First-principles data

Within optB86b-vdW, HfZrTiSSe5 [P1] (remark: doubtful: it includes the strain energy of another functional's geometry) is found to have an energy of mixing from Hf2ZrSSe5 and ZrTi2SSe5 in the Cm structure of 6.619 meV/atom.